First-principles data

With LAK on r²SCAN geometries, we obtain for an In atom (bonded to 6 O; 3.30 Å from the defect) at an O vacancy with one H 3.7 Å away (charge +1; as H on metal; the missing O was bonded to 3 In and 1 Zn; the metals nearest to the vacant site are Zn at 1.6 Å, In at 2.1 Å, In at 2.6 Å, Zn at 3.0 Å and In at 3.0 Å) in amorphous In-Ga-Zn oxide (In:Ga:Zn = 5:1:3) (remark: such values missed their lab check, which had only other elements; a learned potential made the glass) a quadrupole coupling C_Q of ¹¹⁵In of -99 MHz.
Calculations on an In atom (neighbours O at 2.10, 2.11, 2.15, 2.27 and 2.41 Å; H at 1.90 Å; nearest metal In at 3.17 Å; 1.9 Å from the defect) at an O vacancy holding one H (charge -1; as H on metal; the missing O was bonded to 2 In and 2 Zn; nearest metals In at 2.2 Å, In at 2.3 Å, Zn at 2.4 Å, Ga at 2.9 Å and Zn at 3.0 Å) in a-InGaZnO (In:Ga:Zn = 2:1:3) with LAK on r²SCAN geometries (remark: such values missed their lab check, which had only other elements; a learned potential made the glass; it may ionize in a larger cell; metals trap two of the electrons, and in HSE06 such forms are almost never as stable as charge +1; the sign means little, as η is near 1) yield a quadrupole coupling C_Q of ¹¹⁵In of -151 MHz and a field-gradient asymmetry η of 0.91.
With HSE06 on r²SCAN geometries, we obtain for an In atom (bonded to 5 O; to 6 O without the defect; 2.45 Å from the defect) at an O vacancy (charge 0; the missing O was bonded to 3 In and 1 Zn; nearest metals In at 2.0 Å, In at 2.1 Å, In at 2.5 Å, Zn at 2.8 Å and In at 3.0 Å) in a-In-Zn-O (cation ratio In:Zn = 2:1) (remark: such values missed their lab check, which had only other elements; a learned potential made the glass; it may ionize in a larger cell) a quadrupole coupling C_Q of ¹¹⁵In of 175 MHz.
With r²SCAN, we obtain for an In atom (bonded to 6 O at 2.13 to 2.21 Å) in a-InGaZnO (In:Ga:Zn = 5:1:6) (sample 6, generated by quenching, no defect introduced) (remark: such values missed their lab check, which had only other elements; a learned potential made the glass) a quadrupole coupling C_Q of ¹¹⁵In of 119 MHz and a field-gradient asymmetry η of 0.47.
Calculations on an In atom (bonded to 6 O at 2.09 to 2.41 Å) in a-In-Ga-O (cation ratio In:Ga = 2:1) (sample 4, generated by quenching, no defect introduced) with HSE06 on r²SCAN geometries (remark: such values missed their lab check, which had only other elements; a learned potential made the glass) yield a quadrupole coupling C_Q of ¹¹⁵In of -226 MHz.
With r²SCAN, we obtain for an In atom (with a share of the trapped electrons; neighbours O at 2.14, 2.15, 2.19 and 2.23 Å; nearest metal In at 2.87 Å; 2.23 Å from the defect) at an O vacancy (charge 0; the missing O was bonded to 3 In and 1 Zn; nearest metals In at 1.9 Å, In at 2.2 Å, Zn at 2.5 Å, In at 2.6 Å and Ga at 3.2 Å) in amorphous In-Ga-Zn oxide (In:Ga:Zn = 4:1:1) (remark: such values missed their lab check, which had only other elements; a learned potential made the glass) a quadrupole coupling C_Q of ¹¹⁵In of 226 MHz and a field-gradient asymmetry η of 0.74.
With HSE06 on r²SCAN geometries, we obtain for an In atom (bonded to 5 O; 2.73 Å from the defect) at interstitial H (charge +1; as a hydroxyl; nearest metals In at 2.5 Å, In at 2.5 Å, In at 2.7 Å, Zn at 3.0 Å and In at 3.3 Å) in a-InGaZnO (In:Ga:Zn = 2:1:2) (remark: such values missed their lab check, which had only other elements; a learned potential made the glass) a quadrupole coupling C_Q of ¹¹⁵In of 205 MHz.
Calculations on an In atom (bonded to 5 O; 2.49 Å from the defect) at an O vacancy holding one H (charge +1; as H on metal; the missing O was bonded to 4 In; nearest metals In at 2.0 Å, In at 2.5 Å, In at 2.6 Å, In at 3.4 Å and In at 4.2 Å) in a-InGaZnO (In:Ga:Zn = 10:1:1) with LAK on r²SCAN geometries (remark: such values missed their lab check, which had only other elements; a learned potential made the glass; the sign means little, as η is near 1) yield a quadrupole coupling C_Q of ¹¹⁵In of -190 MHz.
With HSE06 on r²SCAN geometries, we obtain for an In atom (bonded to 5 O at 2.11 to 2.34 Å) in a-InGaZnO (In:Ga:Zn = 1:2:1) (sample 6, generated by quenching, no defect introduced) (remark: such values missed their lab check, which had only other elements; a learned potential made the glass) a quadrupole coupling C_Q of ¹¹⁵In of 212 MHz.
With r²SCAN, we obtain for an In atom (bonded to 6 O; 3.20 Å from the defect) at interstitial H (charge +1; as a hydroxyl; nearest metals In at 2.6 Å, In at 2.6 Å, In at 2.6 Å, In at 2.7 Å and In at 2.8 Å) in amorphous In2O3 (remark: such values missed their lab check, which had only other elements; a learned potential made the glass) a quadrupole coupling C_Q of ¹¹⁵In of 193 MHz and a field-gradient asymmetry η of 0.20.
Calculations on an In atom (bonded to 5 O; 3.37 Å from the defect) at interstitial H (charge +1; as a hydroxyl; nearest metals Ga at 2.4 Å, In at 2.6 Å, In at 2.7 Å, In at 2.8 Å and In at 3.1 Å) in a-In-Ga-O (cation ratio In:Ga = 3:1) with LAK on r²SCAN geometries (remark: such values missed their lab check, which had only other elements; a learned potential made the glass) yield a quadrupole coupling C_Q of ¹¹⁵In of -349 MHz.
With LAK on r²SCAN geometries, we obtain for an In atom (bonded to 6 O; 2.90 Å from the defect) at an O vacancy with one H 2.4 Å away (charge -1; as H on metal; the missing O was bonded to 1 In and 2 Ga; the metals nearest to the vacant site are Ga at 1.3 Å, In at 1.9 Å, Ga at 2.2 Å, Ga at 3.6 Å and In at 3.6 Å) in a-In-Ga-O (cation ratio In:Ga = 1:1) (remark: such values missed their lab check, which had only other elements; a learned potential made the glass; metals trap two of the electrons, and in HSE06 such forms are almost never as stable as charge +1) a quadrupole coupling C_Q of ¹¹⁵In of 191 MHz.
With HSE06 on r²SCAN geometries, we obtain for an In atom (bonded to 6 O; 2.77 Å from the defect) at interstitial H (charge -1; as H on metal; nearest metals In at 1.8 Å, In at 2.1 Å, In at 2.8 Å, Ga at 3.1 Å and In at 3.2 Å) in a-InGaZnO (In:Ga:Zn = 2:1:1) (remark: such values missed their lab check, which had only other elements; a learned potential made the glass; usually not the lowest form at this charge) a quadrupole coupling C_Q of ¹¹⁵In of 285 MHz.
Calculations on an In atom (bonded to 4 O at 2.03 to 2.14 Å) in amorphous In-Zn oxide (In:Zn = 5:1) (defect-free, quenched sample 5) with HSE06 on r²SCAN geometries (remark: such values missed their lab check, which had only other elements; a learned potential made the glass) yield a quadrupole coupling C_Q of ¹¹⁵In of 301 MHz.
With HSE06 on r²SCAN geometries, we obtain for an In atom (bonded to 6 O; 3.60 Å from the defect) at an O vacancy holding one H (charge -1; as H on metal; the missing O was bonded to 2 In and 2 Ga; nearest metals Ga at 1.7 Å, Ga at 1.9 Å, In at 2.9 Å, In at 3.4 Å and In at 3.4 Å) in a-InGaZnO (In:Ga:Zn = 3:2:1) (remark: such values missed their lab check, which had only other elements; a learned potential made the glass; it may ionize in a larger cell; metals trap two of the electrons, and in HSE06 such forms are almost never as stable as charge +1; includes a lasting rearrangement of the glass) a quadrupole coupling C_Q of ¹¹⁵In of -371 MHz.
Calculations on an In atom (bonded to 4 O; to 5 O without the defect; 2.41 Å from the defect) at an O vacancy (charge +2; the missing O was bonded to 3 In; nearest metals In at 2.1 Å, In at 2.2 Å, In at 2.4 Å, Ga at 3.2 Å and In at 3.3 Å) in amorphous InGaZnO4 with r²SCAN (remark: such values missed their lab check, which had only other elements; a learned potential made the glass) yield a quadrupole coupling C_Q of ¹¹⁵In of 95 MHz and a field-gradient asymmetry η of 0.81.
Calculations on an In atom (bonded to 5 O; to 6 O without the defect; 2.72 Å from the defect) at an O vacancy holding one H (charge +1; as H on metal; the missing O was bonded to 1 In and 3 Ga; nearest metals Ga at 1.9 Å, Ga at 1.9 Å, Ga at 2.4 Å, In at 2.7 Å and Ga at 3.2 Å) in a-In-Ga-O (cation ratio In:Ga = 1:2) with HSE06 on r²SCAN geometries (remark: such values missed their lab check, which had only other elements; a learned potential made the glass) yield a quadrupole coupling C_Q of ¹¹⁵In of 238 MHz.
With LAK on r²SCAN geometries, we obtain for an In atom (bonded to 5 O; to 4 O without the defect; 2.59 Å from the defect) at interstitial H (charge +1; as a hydroxyl; nearest metals Ga at 2.3 Å, Zn at 2.5 Å, In at 2.6 Å, Ga at 3.0 Å and In at 3.2 Å) in a-InGaZnO (In:Ga:Zn = 2:3:1) (remark: such values missed their lab check, which had only other elements; a learned potential made the glass) a quadrupole coupling C_Q of ¹¹⁵In of -214 MHz.
Calculations on an In atom (bonded to 6 O; 2.66 Å from the defect) at interstitial H (charge +1; as a hydroxyl; nearest metals Zn at 2.4 Å, Zn at 2.4 Å, Zn at 2.5 Å, In at 2.7 Å and Zn at 2.8 Å) in a-InGaZnO (In:Ga:Zn = 1:1:2) with LAK on r²SCAN geometries (remark: such values missed their lab check, which had only other elements; a learned potential made the glass; includes a lasting rearrangement of the glass) yield a quadrupole coupling C_Q of ¹¹⁵In of -248 MHz.
Calculations on an In atom (bonded to 6 O at 2.05 to 2.45 Å) in a-InGaZnO (In:Ga:Zn = 3:1:1) (sample 5, generated by quenching, no defect introduced) with r²SCAN (remark: such values missed their lab check, which had only other elements; a learned potential made the glass) yield a quadrupole coupling C_Q of ¹¹⁵In of -397 MHz and a field-gradient asymmetry η of 0.14.
Calculations on an In atom (bonded to 6 O; 2.69 Å from the defect) at interstitial H (charge -1; as a hydroxyl; nearest metals Ga at 2.4 Å, Ga at 2.7 Å, In at 2.7 Å, Ga at 2.8 Å and In at 3.2 Å) in amorphous In-Ga oxide (In:Ga = 1:5) with HSE06 on r²SCAN geometries (remark: such values missed their lab check, which had only other elements; a learned potential made the glass; it may ionize in a larger cell; metals trap two of the electrons, and in HSE06 such forms are almost never as stable as charge +1) yield a quadrupole coupling C_Q of ¹¹⁵In of 210 MHz.
With HSE06 on r²SCAN geometries, we obtain for an In atom (bonded to 6 O at 2.11 to 2.63 Å) in a-In-Zn-O (cation ratio In:Zn = 1:2) (sample 3, generated by quenching, no defect introduced) (remark: such values missed their lab check, which had only other elements; a learned potential made the glass) a quadrupole coupling C_Q of ¹¹⁵In of 222 MHz.